DFT results

According to MS2, CsBr (P63/mmc) (started as wurtzite) (remark: doubtful: it includes the strain energy of another functional's geometry) has an energy relative to the CsCl type structure of 37.34 meV/atom.

According to HSE06, BaZn (Cmcm) (remark: doubtful: it includes the strain energy of another functional's geometry) has an energy relative to the CsCl type structure of -4.38 meV/atom.